DFT results

We ran r2SCAN on SnHgPb₂Se₄ (space group R-3m, #166) and found that its energy of formation is -0.46 eV per atom.